Computed values

DFT-r2SCAN predicts that Sr₃Ga₂O₆ (P1) has an E_form of -2.63 eV per atom.
r²SCAN+rVV10 gives AgAuSnTe3 (P21/m) an E_form of -0.10 eV per atom.
DFT-r2SCAN gives Mg₂PtSi (P6₃/mmc) an E_form of -0.66 eV per atom.
DFT-r2SCAN gives Mg₂PtCu₃ (R3̄m) an E_form of -0.38 eV per atom.